| formula | symmetry | case | theory | remark | result | experiment |
|---|---|---|---|---|---|---|
| SnBiSbTe4 | C2/m | - | rev-vdW-DF2 | - | volume 33.4 Å3/atom | - |
| ordered AlAs0.5Sb0.5 | R3m | Sn replacing Al (Sn_Al) (next to 3 As and 1 Sb), 1 in 16 | PBEsol | - | energy of substitution 1.10 eV | - |
| Mo4S2Se5Te | P3m1 | - | r2SCAN+D3(BJ) | - | theoretical highest occupied to lowest unoccupied eigenvalue gap 0.169 eV | - |
| Rh2CoNiTi3Al | Amm2 | - | PBEsol | - | formation energy per atom -0.62 eV atom⁻¹ | - |
| Cd2SSe | Cm | - | PBE | doubtful | low-frequency dielectric constant 10.9 | - |
| ordered WGe0.5Si1.5(010) surface | Amm2 | 9.1 Å film | PBEsol | - | average distance from each atom to its closest neighbor 2.531 Å; slab thickness d between the centres of the outermost atoms 7.368 Å; minimum atomic pair distance r_min 2.491 Å | - |
| SnMg | - | (100) film, about 11 Å thick (on the ordered crystal's own axes), with Ag for the outermost Mg | PBE+SOC | doubtful | mean density of states in a window of roughly ±0.2 eV centred on E_F 0.365 states/eV per atom | - |
| pyrite-type OsS2 | - | - | PBE | - | a-axis lattice constant 5.661 Å | a = 5.61 Å (pyrite) |
| O3-type CrNaS2(11-20) surface | - | 8.8 Å film | r2SCAN+rVV10 | - | magnetic moment 0.75 μ_B/atom | - |
| wurtzite MgO | P63mc | neutral O vacancy, 36-atom cell, O-rich | r²SCAN | - | energy of formation 6.84 eV | - |
| CaKCO3F(11-20) surface | P-6m2 | 7.7 Å film | r²SCAN | - | electron affinity 1.49 eV | - |
| anatase-type ZrO2(110) surface | - | 5.7 Å film | PBE | doubtful: it includes the strain energy of another functional's geometry | surface energy per unit area 1.32 J/m^2 | ZrO2 (monoclinic, P21/c): mean surface energy 3.4 J/m² (surface enthalpy, anhydrous surface, averaged over facets, calorimetry on nanoparticles) |